Simulation summary

DD-r2SCANH with spin-orbit coupling run on NbVO5 (#62) finished: smallest vertical gap relative to the band gap Eg, both from DD-r2SCANH = 0.16 eV
DD-r2SCANH with spin-orbit coupling run on ZnSeO3 (#61) finished: smallest vertical gap relative to the band gap Eg, both from DD-r2SCANH = 0.02 eV
DD-r2SCANH with spin-orbit coupling run on BaSr(O2)2 (#12) finished: smallest vertical gap relative to the band gap Eg, both from DD-r2SCANH = 0.00 eV
DD-r2SCANH with spin-orbit coupling run on PbS (#15) finished: smallest vertical gap relative to the band gap Eg, both from DD-r2SCANH = 0.10 eV